Simulation summary

Q: What does r2SCAN give for YSbF8 (P21/m)?
A: The ion-clamped dielectric constant is 2.23, the ionic contribution to the dielectric constant is 3.78, the RI is 1.49, the optical anisotropy Δn is 0.043, the sub-gap reflectivity R is 0.039 and the electronic polarizability αe is 9.40 Å³ per formula unit.